According to HSE06 on r2SCAN+rVV10 geometries, Y/H co-substituted tetragonal ZrO2 of space group P42/nmc, with Y on 3.12% of cation sites and H on 1.56% of anion sites (stress-free, Zr31YO63H SQS supercell, one configuration) (remark: not checked against measurements) has a HOMO offset relative to the polar orthorhombic Pca2_1 phase, with levels aligned at the anions of 0.03 eV and an anion-aligned conduction band edge, with the polar Pca21 phase's conduction band edge as zero of 0.05 eV.

According to HSE06 on r2SCAN+rVV10 geometries, Ge/Sn co-substituted ZrO2 (monoclinic, P21/c) with cation fractions of 3.12% and 3.12%, respectively (stress-free, Zr30GeSnO64 SQS supercell, one configuration) (remark: not checked against measurements) has a HOMO offset relative to the polar orthorhombic Pca2_1 phase, with levels aligned at the anions of 0.05 eV and an anion-aligned conduction band edge, with the polar Pca21 phase's conduction band edge as zero of -0.24 eV.

According to HSE06 on r2SCAN+rVV10 geometries, tetragonal Hf0.25Zr0.75O2:Ti (P42/nmc, Ti at 3.12% of cations) (stress-free, Zr24Hf7TiO64 SQS supercell, one configuration) (remark: not checked against measurements) has a HOMO offset relative to the polar orthorhombic Pca2_1 phase, with levels aligned at the anions of -0.16 eV and an anion-aligned conduction band edge, with the polar Pca21 phase's conduction band edge as zero of 0.36 eV.

According to HSE06 on r2SCAN+rVV10 geometries, tetragonal (P42/nmc) Hf0.5Zr0.5O2 with Al on 3.12% of the cation sites, Sc on 3.12% of the cation sites and compensating vacancies on 1.56% of the O sites (stress-free, one quasi-random Hf15Zr15AlScO63 cell) (remark: not checked against measurements) has a HOMO offset relative to the polar orthorhombic Pca2_1 phase, with levels aligned at the anions of -0.08 eV and an anion-aligned conduction band edge, with the polar Pca21 phase's conduction band edge as zero of 0.33 eV.

At the HSE06 on r2SCAN+rVV10 geometries level, Y/V co-substituted Hf0.5Zr0.5O2 (monoclinic, P21/c) with cation fractions of 9.38% and 9.38%, respectively (stress-free, Hf13Zr13Y3V3O64 SQS supercell, one configuration) (remark: not checked against measurements; the polar phase is strongly distorted) shows a HOMO offset relative to the polar orthorhombic Pca2_1 phase, with levels aligned at the anions of 0.09 eV and an anion-aligned conduction band edge, with the polar Pca21 phase's conduction band edge as zero of -0.04 eV.

According to HSE06 on r2SCAN+rVV10 geometries, Gd-doped, O-deficient tetragonal Hf0.25Zr0.75O2 (P42/nmc) with Gd on 6.25% of cation sites and compensating vacancies on 1.56% of O sites (stress-free, Zr23Hf7Gd2O63 SQS supercell, one configuration) (remark: not checked against measurements; 4f levels left out) has a HOMO offset relative to the polar orthorhombic Pca2_1 phase, with levels aligned at the anions of -0.06 eV and an anion-aligned conduction band edge, with the polar Pca21 phase's conduction band edge as zero of 0.73 eV.

According to HSE06 on r2SCAN+rVV10 geometries, monoclinic (P21/c) HfO2 with Tm on 12.5% of the cation sites and compensating vacancies on 3.12% of the O sites (stress-free, one quasi-random Hf28Tm4O62 cell) (remark: not checked against measurements; 4f levels left out) has a HOMO offset relative to the polar orthorhombic Pca2_1 phase, with levels aligned at the anions of -0.02 eV and an anion-aligned conduction band edge, with the polar Pca21 phase's conduction band edge as zero of -0.19 eV.

At the HSE06 on r2SCAN+rVV10 geometries level, monoclinic (P21/c) ZrO2 with Ba on 3.12% of the cation sites and Mo on 3.12% of the cation sites (stress-free, one quasi-random Zr30BaMoO64 cell) (remark: not checked against measurements) shows a HOMO offset relative to the polar orthorhombic Pca2_1 phase, with levels aligned at the anions of 0.07 eV and an anion-aligned conduction band edge, with the polar Pca21 phase's conduction band edge as zero of -0.16 eV.

According to HSE06 on r2SCAN+rVV10 geometries, Ga-doped, O-deficient tetragonal Hf0.25Zr0.75O2 (P42/nmc) with Ga on 6.25% of cation sites and compensating vacancies on 1.56% of O sites (stress-free, Zr23Hf7Ga2O63 SQS supercell, one configuration) (remark: not checked against measurements) has a HOMO offset relative to the polar orthorhombic Pca2_1 phase, with levels aligned at the anions of -0.16 eV and an anion-aligned conduction band edge, with the polar Pca21 phase's conduction band edge as zero of 0.26 eV.